formula & case & method & remark & result \\
\hline
gas-phase dissociation NEt3 → CH3CHN(CH2CH3)2 + H & parent molecule: triethylamine & B2GP-PLYP-D3(BJ)//ωB97X-D3(BJ) & not checked against measurements & bond dissociation energy at 0 K 3.71 eV \\
gaseous Cu(acac)(NCMe)⁻ & doublet, anion of: (acetonitrile)(acetylacetonato)copper & ωB97X-D3(BJ) & the ion is at best metastable & zero-point energy 4.257 eV \\